Calculated properties

PBEsol run on As1 Ge1 H1 (No. 156) finished: ρ = 4.08 g/cm3
r2SCAN+rVV10 run on Te2 Th1 (No. 62) finished: ρ = 8.56 g/cm3, cohesive energy per atom = 5.21 eV/atom
r²SCAN run on KPH2 (Imm2) finished: ρ = 1.48 g/cm3, energy relative to competing phases = -48 meV atom⁻¹, cohesive energy per atom = 2.58 eV/atom
r2SCAN+rVV10 run on Cd1 P4 (No. 14) finished: ρ = 3.85 g/cm3, energy relative to competing phases = -30 meV atom⁻¹, cohesive energy per atom = 3.24 eV/atom; vs experiment: density 3.9 g/cm³ (monoclinic)
r2SCAN+rVV10 run on Au1 Cs1 H2 (No. 140) finished: ρ = 6.44 g/cm3, energy relative to competing phases = -46 meV atom⁻¹, cohesive energy per atom = 2.63 eV/atom
r²SCAN run on CaPdF4 (I4/mcm) finished: ρ = 4.59 g/cm3, energy relative to competing phases = 7 meV atom⁻¹, cohesive energy per atom = 4.44 eV/atom; vs experiment: density 4.59 g/cm³ (KBrF4 type, pycnometry)
r2SCAN+rVV10 run on S4 Sn1 Sr3 (No. 221) finished: ρ = 3.99 g/cm3, energy relative to competing phases = 25 meV atom⁻¹, cohesive energy per atom = 4.68 eV/atom
r²SCAN run on K2NbVO6 (Amm2) finished: ρ = 4.13 g/cm3, cohesive energy per atom = 5.60 eV/atom
PBEsol run on La5MgAl2 (Amm2) finished: ρ = 5.67 g/cm3, electronic density of states at the Fermi level N(E_F) = 1.09 per eV per atom
r²SCAN run on Li1 S2 Sc1 (No. 156) finished: ρ = 2.46 g/cm3, energy relative to competing phases = 32 meV atom⁻¹, cohesive energy per atom = 4.87 eV/atom
r²SCAN run on MgHfF6 (R-3) finished: ρ = 4.37 g/cm3, energy relative to competing phases = -10 meV atom⁻¹, cohesive energy per atom = 5.66 eV/atom
r²SCAN run on B1 Ir1 Mg1 (No. 180) finished: ρ = 9.73 g/cm3, energy relative to competing phases = 141 meV atom⁻¹, cohesive energy per atom = 5.37 eV/atom, electronic density of states at the Fermi level N(E_F) = 0.16 per eV per atom